DFT (LDA) predicts that a Sr₂SiO₄(110) slab [P2₁/m] (7.7 Å slab) (remark: doubtful: it includes the strain energy of another functional's geometry) has a surface energy per unit area of 1.2 J/m².
BEEF-vdW gives the (100) surface of FeTi2Si2 [P4/mbm] (6.0 Å film) a density of states N(E) averaged over approximately EF ± 0.2 eV of 0.824 states/eV per atom, a spin polarization around the Fermi energy of -14.95 % and a largest local spin magnetic moment μ_spin of 2.000 μB.
DFT (r2SCAN) gives a TaPd₂Cu(110) slab [P4/mmm] (4.0 Å slab) a work function φ of 4.5 eV.
WC gives Ta4VGe3 [C2/c] a density of states N(E) averaged over approximately EF ± 0.4 eV of 0.561 states/eV per atom.
hybrid DFT (HSE06) predicts that a (100) thin film of Ru₃CoAl₄ (slab thickness ca. 8 Å, Miller indices {110} in the underlying cubic lattice, Si substitution at the outermost Al positions) has a computed electronic band gap of 0.0 eV.
PET-MAD-S 1.6 (machine-learned potential) predicts that InAl2Ga2P3As2 [Cm] has a formation energy of -0.5 eV/atom.
r2SCAN+D3(BJ) predicts that a BaIr₂Sn₂(010) slab [Fddd] (5.8 Å slab) has a surface energy per unit area of 1.2 J/m².
r2SCAN+rVV10 gives the (11-20) surface of CrRu3 [P-6m2] (6.7 Å film) a work function φ of 4.5 eV.
DFT (r2SCAN) gives Sc at the Ni position (Sc_Ni) in Ni₂In₃ [P3̄m1] (doped with 8.33% scandium) a cell length a of 4.433 Å, a lattice constant c of 5.362 Å, a ⟨dNN⟩ (dopant site, 11-fold coordination) of 2.860 Å and a relative change in mean atomic volume of 3.722 %.
DFT (r2SCAN) gives Ag substituting for Ir (site 1 of 2) in Zr2MnIr2CuAl2 [P-4m2] (1 in 8) a cell length a of 4.412 Å, a lattice constant c of 6.304 Å, a ⟨dNN⟩ (dopant site, 8-fold coordination) of 2.741 Å and a relative change in mean atomic volume of 0.837 %.
DFT (r2SCAN) predicts that a neutral Ta-on-Ir antisite (Ta_Ir) in TaIrCo₆ [P4/mmm] (32-atom simulation cell, with respect to the elemental phases) has an E_f of -0.4 eV.
MACE-MPA-0 (machine-learned potential) gives the neutral S vacancy (V_S) (next to 3 W) in TaWS₂Se₂ [R3m] (24-atom simulation cell, with respect to the elemental phases) (remark: doubtful: it includes the strain energy of another functional's geometry) an E_f of 3.3 eV.
DFT (r2SCAN) predicts that Cr₃FeB₂ [Fmm2] (remark: doubtful) has a net spin moment of 0.2 Bohr magnetons per atom.
hybrid DFT (HSE06) gives the neutral Ge vacancy (V_Ge) (site 3 of 3) in Ge₅Si₂C [Cmm2] (32-atom simulation cell) a density of states N(E) averaged over approximately EF ± 0.4 eV of 0.183 states/eV per atom.
DFT (r2SCAN) gives KNaGdTaO₅ [P4/nmm] a largest local spin magnetic moment μ_spin of 6.944 μB.
SCAN+rVV10 predicts that a 2D sheet of CoSI [C2/m] (1L) has an electron affinity χ of 4.4 eV.